Calculated properties

PdCu₂H₂ [I4/mmm], with the lattice vectors of Li₂PdH₂ / DFT (PBEsol) / near-Fermi-level density of states (DOS, window half-width ≈ 0.2 eV): 0.251 states/eV per atom / Drude plasma energy ħω_p averaged over directions: 4.678 eV / intraband plasma energy for polarisation parallel to the basal plane: 5.130 eV / c-axis Drude plasma frequency: 3.607 eV / directionally averaged resistivity–mean free path product: 14.38 10⁻¹⁶ Ω m² / in-plane ρλ product: 11.28 10⁻¹⁶ Ω m²
CaSr₂N₂ [I4/mmm] / r2SCAN meta-GGA / near-Fermi-level density of states (DOS, window half-width ≈ 0.2 eV): 0.576 states/eV per atom